When the recoil ejection of H from the surface of initially bare Si(100), with buckled dimers (p(2×2)), then modified (added H: 1.7 per nm²) (kick along the outward normal to the H atom, which has 1 H-Si bond to the surface and is outermost, 1.18 nm² cell at 0 K) is calculated with DFT-r2SCAN (remark: Bader's method divides the host's own bonds unreliably), the mean Bader charge of the Si bonded to it (before the kick) is 0.59 e.